Simulation summary

formula	functional	calculated bandgap energy [eV]
ternary skutterudite Sn₃Co₂Se₃	HSE06	0.9